Si(110), with one F on each top Si atom, etch step (*Si)(*SiF)SiF2 + F2(g) → (*Si)SiF3 + *SiF2 (F2 breaking the Si-Si chain bond; once the site has reacted with 1 F2), 1.25 nm² cell by transition-state theory on HSE06-D3(BJ)//r2SCAN+rVV10 (remark: r2SCAN+rVV10 missed its lab check on barriers; a lower path may exist; for an etchant aimed at that atom, though a free one may go elsewhere) → log10 of the reaction rate per free site in s⁻¹ from the gas phase at 1 Torr and 25 °C 0.5, log10 of the reaction rate per free site in s⁻¹ from the gas phase at 1 Torr and 250 °C 1.7, log10 of the reaction rate per free site in s⁻¹ from the gas phase at 1 Torr and 600 °C 2.6
slab of Ge(111) whose top-layer atoms are each capped with one H, etch step (*Ge)GeHCl2 + HCl(g) → *GeH + GeHCl3(g) (HCl breaking the last Ge-Ge back bond), in-plane cell area of 1.25 nm² by transition-state theory on RPBE//r2SCAN+rVV10 (remark: r2SCAN+rVV10 missed its lab check on barriers; a lower path may exist) → log10 of the reaction rate per free site in s⁻¹ from the gas phase at 1 Torr and 25 °C -30.4, log10 of the reaction rate per free site in s⁻¹ from the gas phase at 1 Torr and 250 °C -16.1, log10 of the reaction rate per free site in s⁻¹ from the gas phase at 1 Torr and 600 °C -8.4
amorphous SiO$_{2}$ with 4.1×10¹⁴ F atoms/cm², etch step (*O)3SiF + H(g) → (*O)2SiHF + *O• (H• breaking the Si-O back bond, from the Si side), 1.45 nm² cell, Si site starting with one 1.56 Å bond to F and 1.61, 1.62 and 1.63 Å bonds to O by transition-state theory on HSE06-D3(BJ)//r2SCAN+rVV10 with a CCSD(T) cluster correction (remark: this method missed its lab check on barriers; one patch of a glass that a learned potential made; one site of one small amorphous model; semilocal DFT tends to lower or remove radicals' barriers; the surface is metastable, as it has a lower form) → log10 of the reaction rate per free site (s⁻¹) from the gas at 1 Torr and 25 °C -46.6, log10 of the reaction rate per free site (s⁻¹) from the gas at 1 Torr and 250 °C -24.4, log10 of the reaction rate per free site (s⁻¹) from the gas at 1 Torr and 600 °C -12.6
amorphous Si$_{3}$N$_{4}$ terminated with 4.3 F atoms and 4.3 NH groups per nm², etch step (*N)3SiF + CH3F(g) → (*N)2SiF2 + *N(CH3) (CH3F breaking the Si-N back bond), reacting Si: initial d(Si-F) = 1.58 Å, d(Si-N) = 1.73, 1.77, 1.80 Å, 1.80 Å bond broken, 1.16 nm² supercell by transition-state theory on rev-vdW-DF2//r2SCAN+rVV10 (remark: r2SCAN+rVV10 missed its lab check on barriers; a lower path may exist; a structure isn't fully relaxed; its edge-sharing tetrahedra may be unusually reactive; one patch of a glass that a learned potential made; one site of one small amorphous model; the surface is metastable, as it has a lower form) → log10 of the reaction rate per free site in s⁻¹ from the gas phase at 1 Torr and 25 °C -30.0, log10 of the reaction rate per free site in s⁻¹ from the gas phase at 1 Torr and 250 °C -15.8, log10 of the reaction rate per free site in s⁻¹ from the gas phase at 1 Torr and 600 °C -8.1, log base 10 of the per-second reaction rate constant of the adsorbed species at 25 °C -25.6, log base 10 of the per-second reaction rate constant of the adsorbed species at 250 °C -9.2, log base 10 of the per-second reaction rate constant of the adsorbed species at 600 °C -0.5